{"compound": "Fr4Pd2SbAs", "space_group": "Amm2", "method": "PET-MAD-S 1.6 (machine-learned potential)", "Fr2PdAs–Fr2PdSb mixing energy (Amm2 endmembers as reference) [meV/atom]": -7.715}